DFT results

At the r²SCAN level, monoclinic Na2SrMgP2O8 [P2_1/c, No. 14] shows a magnetic moment of 0.0 Bohr magnetons per atom.
According to GGA-PBEsol, tetragonal potassium azide has a magnetic moment of 0.0 Bohr magnetons per atom.